First-principles data

crystal & space group & case & functional & remark & result \\
\hline
K2VBr6 & - & (111) film, about 12 Å thick (on the ordered crystal's own axes), with Cs for the outermost K & DFT-PBEsol & - & average DOS within approximately ±0.2 eV of the Fermi level 0.719 states/eV per atom; spin polarization near the Fermi level 100 %; highest spin moment of any atom 1.056 Bohr magnetons \\
hafnium cobalt silicide HfCoSi & No. 62 & (001)-oriented surface, film 3.5 angstroms in thickness & DFT-PBEsol & - & average DOS within approximately ±0.2 eV of the Fermi level 0.821 states/eV per atom \\
hafnium nickel silicide Hf$_3$Ni$_2$Si$_4$ & No. 12 & (110)-oriented surface, film 10.7 angstroms in thickness & DFT (r2SCAN) & - & average DOS within approximately ±0.2 eV of the Fermi level 0.341 states/eV per atom \\
intermetallic Au$_2$Zn$_3$ & No. 164 & (11-20)-oriented surface, film 8.6 angstroms in thickness & PBEsol+D3(BJ) & doubtful & average DOS within approximately ±0.2 eV of the Fermi level 0.311 states/eV per atom \\
HfTa5Mo4 & P4/mmm & (110) surface, 6.8 Å film & hybrid DFT (HSE06) & - & average DOS within approximately ±0.2 eV of the Fermi level 0.793 states/eV per atom \\
gold indium antimonide Au$_3$In$_3$Sb & No. 148 & (10-11)-oriented surface, film 13.2 angstroms in thickness & r2SCAN+D3(BJ)-ATM & - & average DOS within approximately ±0.2 eV of the Fermi level 0.350 states/eV per atom \\
intermetallic Ag$_2$Cu$_3$ & No. 123 & - & DFT-PBEsol & - & average DOS within approximately ±0.2 eV of the Fermi level 0.305 states/eV per atom \\
titanium nickel antimonide TiNiSb & No. 216 & (110)-oriented surface, film 12.5 angstroms in thickness & vdW-DF-C09 & - & average DOS within approximately ±0.2 eV of the Fermi level 0.729 states/eV per atom \\
Zr$_8$CN$_2$ & No. 12 & (010)-oriented surface, film 7.7 angstroms in thickness & hybrid DFT (HSE06) & - & average DOS within approximately ±0.2 eV of the Fermi level 0.523 states/eV per atom \\
intermetallic FeRh$_2$Al$_3$ & No. 123 & (110)-oriented surface, film 6.2 angstroms in thickness & DFT-PBEsol & - & average DOS within approximately ±0.2 eV of the Fermi level 0.680 states/eV per atom; spin polarization near the Fermi level -41.66 %; highest spin moment of any atom 2.104 Bohr magnetons \\
vanadium molybdenum antimonide V$_3$Mo$_3$Sb$_2$ & No. 155 & (10-10)-oriented surface, film 8.1 angstroms in thickness & r2SCAN+SOC & - & average DOS within approximately ±0.2 eV of the Fermi level 0.781 states/eV per atom \\
strontium gold zinc silicide SrAuZnSi$_2$ & No. 119 & (100)-oriented surface, film 4.3 angstroms in thickness & DFT-PBEsol & - & average DOS within approximately ±0.2 eV of the Fermi level 0.327 states/eV per atom \\